- TaTi2N3 [No. 155]: DFT-PBEsol basal-plane ρλ 7.281 10⁻¹⁶ Ω m², ρλ product along [001] 13.93 10⁻¹⁶ Ω m², νH 0.239, longitudinal wave velocity of the polycrystalline aggregate 7.903 km/s, shear sound speed (polycrystalline) 4.625 km/s, Debye temperature ΘD from the average sound velocity 711.3 K
- fcc copper, +2% strain applied along the [001] axis: MS0 basal-plane ρλ 6.492 10⁻¹⁶ Ω m², ρλ product along [001] 6.400 10⁻¹⁶ Ω m², strain-induced change in total energy 1.327 meV/atom, stress along the uniaxial loading direction (positive for tension) 2.401 GPa
- Pt [Fm-3m], +1% uniaxial strain along [001]: SCAN basal-plane ρλ 3.428 10⁻¹⁶ Ω m², ρλ product along [001] 3.539 10⁻¹⁶ Ω m², strain-induced change in total energy 0.644 meV/atom, stress along the uniaxial loading direction (positive for tension) 1.231 GPa
- palladium [No. 225], +0.8% strain applied along the [111] axis: rSCAN basal-plane ρλ 4.308 10⁻¹⁶ Ω m², ρλ product along [001] 4.763 10⁻¹⁶ Ω m², strain-induced change in total energy 0.494 meV/atom, stress along the uniaxial loading direction (positive for tension) 1.369 GPa
- Ca3MgAg2 [No. 123]: DFT-PBEsol basal-plane ρλ 11.12 10⁻¹⁶ Ω m², ρλ product along [001] 12.18 10⁻¹⁶ Ω m², νH 0.308, longitudinal wave velocity of the polycrystalline aggregate 3.752 km/s, shear sound speed (polycrystalline) 1.978 km/s, Debye temperature ΘD from the average sound velocity 221.7 K
- RuPt2Li [P4/mmm]: DFT-r2SCAN basal-plane ρλ 5.211 10⁻¹⁶ Ω m², ρλ product along [001] 17.30 10⁻¹⁶ Ω m²
- CaTiPt2Al [No. 119]: DFT-PBEsol basal-plane ρλ 12.32 10⁻¹⁶ Ω m², ρλ product along [001] 21.27 10⁻¹⁶ Ω m², νH 0.377, longitudinal wave velocity of the polycrystalline aggregate 4.266 km/s, shear sound speed (polycrystalline) 1.896 km/s, Debye temperature ΘD from the average sound velocity 239.1 K
- Mo3Ru [P4/mmm], on the lattice of Ta3Ru: DFT-r2SCAN basal-plane ρλ 5.236 10⁻¹⁶ Ω m², ρλ product along [001] 7.707 10⁻¹⁶ Ω m²
- W2Si [No. 164]: DFT-r2SCAN basal-plane ρλ 7.322 10⁻¹⁶ Ω m², ρλ product along [001] 5.465 10⁻¹⁶ Ω m²
- Ca2RuNiGe2 [P-4m2]: DFT-PBEsol basal-plane ρλ 16.46 10⁻¹⁶ Ω m², ρλ product along [001] 16.57 10⁻¹⁶ Ω m², νH 0.248, longitudinal wave velocity of the polycrystalline aggregate 4.656 km/s, shear sound speed (polycrystalline) 2.697 km/s, Debye temperature ΘD from the average sound velocity 332.9 K
- Zr2ZnAl [P4/mmm]: DFT-r2SCAN basal-plane ρλ 9.166 10⁻¹⁶ Ω m², ρλ product along [001] 27.45 10⁻¹⁶ Ω m²
- Ba3Li2Zn [P4/mmm]: DFT-PBEsol basal-plane ρλ 18.18 10⁻¹⁶ Ω m², ρλ product along [001] 18.23 10⁻¹⁶ Ω m², νH 0.227, longitudinal wave velocity of the polycrystalline aggregate 2.668 km/s, shear sound speed (polycrystalline) 1.586 km/s, Debye temperature ΘD from the average sound velocity 156.6 K
- VMoAs2 [P-3m1]: DFT-r2SCAN basal-plane ρλ 16.40 10⁻¹⁶ Ω m², ρλ product along [001] 11.22 10⁻¹⁶ Ω m²
- alpha-Ti [P63/mmc]: WC basal-plane ρλ 12.50 10⁻¹⁶ Ω m², ρλ product along [001] 9.880 10⁻¹⁶ Ω m²
- SrPdSb [No. 187]: DFT-PBEsol basal-plane ρλ 13.91 10⁻¹⁶ Ω m², ρλ product along [001] 21.15 10⁻¹⁶ Ω m²
- CsCl-type ruthenium aluminide, -3% strain applied along the [111] axis: DFT-r2SCAN basal-plane ρλ 5.584 10⁻¹⁶ Ω m², ρλ product along [001] 5.529 10⁻¹⁶ Ω m², strain-induced change in total energy 14.15 meV/atom, stress along the uniaxial loading direction (positive for tension) -11.93 GPa
- Au2AgGa [No. 123]: DFT-PBEsol basal-plane ρλ 7.850 10⁻¹⁶ Ω m², ρλ product along [001] 9.376 10⁻¹⁶ Ω m²
- TaRh2Ga [No. 123]: DFT-r2SCAN basal-plane ρλ 8.825 10⁻¹⁶ Ω m², ρλ product along [001] 10.87 10⁻¹⁶ Ω m²
- Sc3Ag2 [No. 164]: DFT-PBEsol basal-plane ρλ 15.26 10⁻¹⁶ Ω m², ρλ product along [001] 13.40 10⁻¹⁶ Ω m², νH 0.336, longitudinal wave velocity of the polycrystalline aggregate 4.576 km/s, shear sound speed (polycrystalline) 2.276 km/s, Debye temperature ΘD from the average sound velocity 271.9 K
- La2AsTe [No. 166]: DFT-r2SCAN basal-plane ρλ 21.11 10⁻¹⁶ Ω m², ρλ product along [001] 29.72 10⁻¹⁶ Ω m²
- Ti2ZrMo2 [No. 166]: DFT-PBEsol basal-plane ρλ 10.66 10⁻¹⁶ Ω m², ρλ product along [001] 6.451 10⁻¹⁶ Ω m², νH 0.347, longitudinal wave velocity of the polycrystalline aggregate 5.456 km/s, shear sound speed (polycrystalline) 2.639 km/s, Debye temperature ΘD from the average sound velocity 344.5 K
- LaScSe2 [No. 166]: DFT-r2SCAN basal-plane ρλ 14.93 10⁻¹⁶ Ω m², ρλ product along [001] 12.33 10⁻¹⁶ Ω m²
- TiHfN2 [No. 166]: DFT-PBEsol basal-plane ρλ 6.826 10⁻¹⁶ Ω m², ρλ product along [001] 7.838 10⁻¹⁶ Ω m²
- CaZr2Pd2 [No. 139]: DFT-PBEsol basal-plane ρλ 24.08 10⁻¹⁶ Ω m², ρλ product along [001] 23.92 10⁻¹⁶ Ω m², νH 0.362, longitudinal wave velocity of the polycrystalline aggregate 4.554 km/s, shear sound speed (polycrystalline) 2.120 km/s, Debye temperature ΘD from the average sound velocity 251.5 K
- CsN2 [No. 139]: WC basal-plane ρλ 22.90 10⁻¹⁶ Ω m², ρλ product along [001] 11.55 10⁻¹⁶ Ω m²
- WRu2Pt [No. 123]: BEEF-vdW basal-plane ρλ 10.19 10⁻¹⁶ Ω m², ρλ product along [001] 12.75 10⁻¹⁶ Ω m²
- Ca4ZnIn [P4/mmm]: DFT-PBEsol basal-plane ρλ 16.33 10⁻¹⁶ Ω m², ρλ product along [001] 14.79 10⁻¹⁶ Ω m², νH 0.234, longitudinal wave velocity of the polycrystalline aggregate 4.028 km/s, shear sound speed (polycrystalline) 2.374 km/s, Debye temperature ΘD from the average sound velocity 250.8 K
- RuRh2 [P-3m1]: DFT-PBEsol basal-plane ρλ 3.618 10⁻¹⁶ Ω m², ρλ product along [001] 6.180 10⁻¹⁶ Ω m²
- fluorite-type PtGa2, +1% strain applied along the [001] axis: DFT-PBEsol basal-plane ρλ 8.195 10⁻¹⁶ Ω m², ρλ product along [001] 7.764 10⁻¹⁶ Ω m², strain-induced change in total energy 0.220 meV/atom, stress along the uniaxial loading direction (positive for tension) 0.400 GPa
- Zr2AlN [No. 160], in the Zr2GaN lattice: DFT-r2SCAN basal-plane ρλ 13.74 10⁻¹⁶ Ω m², ρλ product along [001] 23.71 10⁻¹⁶ Ω m²
- NbVW [No. 129]: DFT-PBEsol basal-plane ρλ 4.986 10⁻¹⁶ Ω m², ρλ product along [001] 9.924 10⁻¹⁶ Ω m², νH 0.394, longitudinal wave velocity of the polycrystalline aggregate 4.975 km/s, shear sound speed (polycrystalline) 2.084 km/s, Debye temperature ΘD from the average sound velocity 282.4 K
- SrSi2 [P-3m1]: DFT-r2SCAN basal-plane ρλ 35.03 10⁻¹⁶ Ω m², ρλ product along [001] 56.53 10⁻¹⁶ Ω m², E − E(I41/amd) -5.58 meV/atom